When InGa2Al2Sb5(11-20) surface [R3m] (slab thickness = 6.7 Å) is calculated with PBE+D3 (remark: doubtful: it includes the strain energy of another functional's geometry), the surface energy γ is 0.65 J/m^2.